Calculated properties

At the B3LYP-D4/C-PCM with no outer waters level, aqueous [RuF(H2O)5]³⁺ (octahedral, triplet) shows a length of the Ru–F bond of 1.833 Å, a shortest ruthenium–water bond length of 2.000 Å and a length of the longest ruthenium–water bond of 2.027 Å.